First-principles data

Q: What does r²SCAN give for Tl4H3F [I4/mmm] (with the lattice vectors of K4H3F)?
A: The mean density of states in a window of roughly ±0.2 eV centred on E_F is 0.124 states/eV per atom.

Q: What does HSE give for W2TaTi [Pmmm]?
A: The mean density of states in a window of roughly ±0.2 eV centred on E_F is 0.941 states/eV per atom and the Fermi-surface average of v_F is 5.558 10⁵ m/s.

Q: What does DFT-LDA give for PdMg3Ca2 [R-3m] (remark: doubtful)?
A: The mean density of states in a window of roughly ±0.2 eV centred on E_F is 0.565 states/eV per atom.

Task: estimate the DFT-LDA result for Ni2CaAs2 [I4/mmm].
Answer: mean density of states in a window of roughly ±0.2 eV centred on E_F 0.511 states/eV per atom

Q: What does HISS give for MoYGe [P4/nmm]?
A: The mean density of states in a window of roughly ±0.2 eV centred on E_F is 0.401 states/eV per atom, the spin polarization near the Fermi level is -39.59 % and the highest spin moment of any atom is 0.216 Bohr magnetons.

Q: What does OFR2 give for V4WNb [F-43m]?
A: The mean density of states in a window of roughly ±0.2 eV centred on E_F is 0.489 states/eV per atom.

Task: estimate the HSE result for Al2GaPt [Cmcm].
Answer: mean density of states in a window of roughly ±0.2 eV centred on E_F 0.209 states/eV per atom

Task: estimate the mBEEF result for ordered NbAs0.25P0.75 [C2] ((001) biaxial strain, ε = +1.5%).
Answer: mean density of states in a window of roughly ±0.2 eV centred on E_F 0.124 states/eV per atom

Q: What does BEEF-vdW give for MgRhCuGa [F-43m] (on the lattice of MgRhPdGa)?
A: The mean density of states in a window of roughly ±0.2 eV centred on E_F is 0.448 states/eV per atom, the Fermi-surface average of v_F is 7.245 10⁵ m/s, the Drude ħω_p (rms average over x, y and z) is 6.987 eV and the orientation-averaged ρλ product is 8.134 10⁻¹⁶ Ω m².

Task: estimate the vdW-DF-C09 result for RuRhGa2 [Fm-3m].
Answer: mean density of states in a window of roughly ±0.2 eV centred on E_F 0.294 states/eV per atom

Task: estimate the GGA-PBEsol result for CoFeTa4 [I422].
Answer: mean density of states in a window of roughly ±0.2 eV centred on E_F 1.006 states/eV per atom, isotropic shear modulus μ (Hill approximation) 70.91 GPa, modulus of elasticity (Hill average) 193.5 GPa, elastic stiffness constant C11 344.6 GPa, elastic stiffness constant C12 206.0 GPa and elastic stiffness constant C13 168.1 GPa

Q: What does r²SCAN give for AlMn3V2 [Cmmm] (+1.6% [100] uniaxial strain, lateral dimensions fixed) (remark: doubtful)?
A: The mean density of states in a window of roughly ±0.2 eV centred on E_F is 0.343 states/eV per atom, the spin polarization near the Fermi level is 48.51 %, the highest spin moment of any atom is 3.197 Bohr magnetons, the ΔE vs. the undeformed cell is 2.503 meV/atom and the tension-positive uniaxial stress is 3.648 GPa.

Q: What does r²SCAN give for W2Ru3Ag3 [Amm2]?
A: The mean density of states in a window of roughly ±0.2 eV centred on E_F is 0.578 states/eV per atom.

Task: estimate the HSE result for Co3WSi4 [R3].
Answer: mean density of states in a window of roughly ±0.2 eV centred on E_F 0.270 states/eV per atom, isotropic shear modulus μ (Hill approximation) 109.0 GPa, modulus of elasticity (Hill average) 280.3 GPa, elastic stiffness constant C11 362.1 GPa, elastic stiffness constant C12 128.5 GPa and elastic stiffness constant C13 144.3 GPa

Task: estimate the WC result for Ga3RuMg2 [R-3m].
Answer: mean density of states in a window of roughly ±0.2 eV centred on E_F 0.381 states/eV per atom

Task: estimate the GGA-PBEsol result for Heusler SnFe2Ti [Fm-3m] ([001]–[110] shear strain: +3.6%).
Answer: mean density of states in a window of roughly ±0.2 eV centred on E_F 0.260 states/eV per atom, Fermi-surface average of v_F 1.543 10⁵ m/s, ΔE vs. the undeformed cell 6.374 meV/atom and σ_shear 4.276 GPa